Computed values

Compound & Space group & Functional & Second-order elastic constant C44 [GPa] & Voigt-Reuss-Hill Poisson ratio ν_VRH & experimental value \\
\hline
beta-brass (CuZn) & Pm-3m & PBEsol & 97.71 & 0.371 & C44 82.4 GPa (bcc, single crystal, ordered), Poisson's ratio 0.356 (298 K, adiabatic, Hill average of single-crystal elastic constants, ultrasonic) \\